Simulation summary

| Formula | Functional | Remark | Result | experiment |
|---|---|---|---|---|
| palladium tetrafluoride (010) (Fdd2) on zirconia(110) (P21/c) | r2SCAN+rVV10 | - | work of separation 1.08 J/m^2; interface dipole (ID) 4.13 eV | - |
| P63/mmc Ta2GaC(0001) on C2/m Ni3Sn4(100) | r2SCAN+rVV10 | - | work of separation 3.59 J/m^2; Φ(Ta2GaC) − Φ(Ni3Sn4) 0.64 eV | - |
| P42/nmc ZrO2(101) on 6H SiC(0001)B | r2SCAN+rVV10 | - | work of separation 1.46 J/m^2; minimum interfacial distance 1.63 Å | - |
| Pmmn Cu3Al(100) on F-43m BN(111)B | r2SCAN+rVV10 | this method failed a lab check: work of separation | work of separation 2.51 J/m^2 | - |
| silicon(111) (Fd-3m) on boron arsenide (110) (F-43m) | r2SCAN+rVV10 | - | work of separation 1.84 J/m^2; interface dipole (ID) -0.09 eV | - |
| hafnium carbide (110) covered by lithium(110) | r2SCAN+rVV10 | - | work of separation 2.49 J/m^2; W_adh (upper limit 2 × metal surface energy) 1.10 J/m^2; contact angle 0 ° | - |
| F-43m InP(100) on I-42d MgSiAs2(001), fit 2 | r2SCAN+rVV10 | - | work of separation 2.10 J/m^2; interfacial dipole step Δ_dip 0.04 eV | - |
| Ca4Bi2O(001) (I4/mmm) on germanium dioxide (10-11) (P3121) | r2SCAN+rVV10 | - | work of separation 1.18 J/m^2 | - |
| niobium pentoxide (111) (C2/c) on silica(110) (I-42d) | r2SCAN+rVV10 | - | work of separation 0.87 J/m^2; interface dipole (ID) -0.33 eV | - |
| BaPd(010) (Cmcm) on 4H silicon carbide (0001)A | r2SCAN+rVV10 | this method failed a lab check: work of separation | work of separation 1.75 J/m^2 | - |
| ruthenium diboride (001) (Pmmn) on niobium arsenide (001) (I41md) | r2SCAN+rVV10 | the work of separation and contact potential missed their lab checks | work of separation 2.52 J/m^2; Φ(RuB2) − Φ(NbAs) -0.74 eV | - |
| CuAl(11-2) (C2/m) on LaAsTe(101) (Pnma) | r2SCAN+rVV10 | this method failed a lab check: work of separation | work of separation 0.98 J/m^2 | - |
| P63/mmc CuS(0001) on F-43m CdS(110) | r2SCAN+rVV10 | this method failed a lab check: work of separation | work of separation 0.41 J/m^2 | - |
| P-3m1 SnS2(0001) on Fd-3m Si(111) | r2SCAN+rVV10 | - | work of separation 1.56 J/m^2; interface dipole (ID) 1.15 eV | - |
| lanthanum oxyorthosilicate (10-1) (P21/c) on silica(100) (I-42d) | r2SCAN+rVV10 | - | work of separation 1.26 J/m^2; interface dipole (ID) -0.94 eV | - |
| I41md NbAs(001) on I4/mmm TiGa3(001) | r2SCAN+rVV10 | the work of separation and contact potential missed their lab checks | work of separation 2.11 J/m^2; Φ(NbAs) − Φ(TiGa3) 0.04 eV | - |
| Pd(001) on SiO2(001) (α-cristobalite structure) | r2SCAN+rVV10 | this method failed a lab check: a work of adhesion's change between two substrates | work of separation 0.31 J/m^2; W_adh (upper limit 2 × metal surface energy) 0.31 J/m^2; contact angle 148 ° | - |
| lithium aluminate (100) covered by ruthenium(0001) | r2SCAN+rVV10 | this method failed a lab check: a work of adhesion's change between two substrates | work of separation 1.14 J/m^2; W_adh (upper limit 2 × metal surface energy) 1.14 J/m^2; contact angle 131 ° | - |
| Fm-3m NaF(100) on P41212 SiO2(001) | r2SCAN+rVV10 | - | work of separation 0.27 J/m^2; interface dipole (ID) -1.15 eV | - |
| Ta3S2(010) (Aem2) on disilicon dinitride oxide (100) (Cmc21) | r2SCAN+rVV10 | this method failed a lab check: work of separation | work of separation 0.70 J/m^2 | - |
| silica(100) (I-42d) on scandium fluoride (110) (Pm-3m) | r2SCAN+rVV10 | - | work of separation 1.43 J/m^2; interface dipole (ID) -1.32 eV | - |
| zinc sulfide (0001)A (P63mc) [4H polytype] on magnesium germanide (111) (Fm-3m) | r2SCAN+rVV10 | - | work of separation 1.04 J/m^2; minimum interfacial distance 2.58 Å; interface dipole (ID) 1.12 eV | - |
| molybdenum trioxide (100) (Pnma) on carbon(110) (Fd-3m) | r2SCAN+rVV10 | - | work of separation 0.91 J/m^2; interface dipole (ID) 1.94 eV | - |
| ScNiBi(110) (F-43m) on carbon(110) (Fd-3m) | r2SCAN+rVV10 | - | work of separation 2.90 J/m^2; interface dipole (ID) -1.69 eV | - |
| copper indium telluride (001) (I-42d) on aluminum antimonide (100) (F-43m), coincidence cell 2 | r2SCAN+rVV10 | - | work of separation 1.60 J/m^2 | - |
| indium phosphide (100) (F-43m) on gallium arsenide (100) (F-43m), coincidence cell 2 | r2SCAN+rVV10 | - | work of separation 2.19 J/m^2; interfacial dipole step Δ_dip -0.07 eV | - |
| F-43m BAs(110) on Fdd2 Sr3P4(100) | r2SCAN+rVV10 | - | work of separation 0.84 J/m^2 | - |
| rutile-structured titanium dioxide (110) covered by chromium(110) | r2SCAN+rVV10 | this method failed a lab check: a work of adhesion's change between two substrates | work of separation 1.90 J/m^2; W_adh (upper limit 2 × metal surface energy) 1.90 J/m^2; contact angle 113 ° | - |
| niobium arsenide (001) (I41md) on Ag2BaS2(10-11) (P-3m1) | r2SCAN+rVV10 | this method failed a lab check: work of separation | work of separation 0.55 J/m^2 | - |
| α-silicon nitride-structured silicon nitride (10−10) covered by iridium(111) | r2SCAN+rVV10 | this method failed its lab check | work of separation 2.21 J/m^2; W_adh (upper limit 2 × metal surface energy) 2.21 J/m^2; contact angle 104 ° | - |
| silicon carbide (110) (F-43m) on cuprous oxide (110) (Pn-3m) | r2SCAN+rVV10 | - | work of separation 2.63 J/m^2; interface dipole (ID) 1.01 eV | - |
| α-cristobalite-structured silica(111) covered by gold(001) | r2SCAN+rVV10 | this method failed a lab check: a work of adhesion's change between two substrates | work of separation 0.27 J/m^2; W_adh (upper limit 2 × metal surface energy) 0.27 J/m^2; contact angle 143 ° | Au on SiO2: work of adhesion = 0.227 J/m² (1353 K, liquid metal, in high vacuum, sessile drop) |